Ca2Ir2Zn3 in C2/m, #12 by r2SCAN -> intensity reflection coefficient at 450 nm 48 %, intensity reflection coefficient at 550 nm 56 %, intensity reflection coefficient at 633 nm 58 %, intensity reflection coefficient at 650 nm 58 %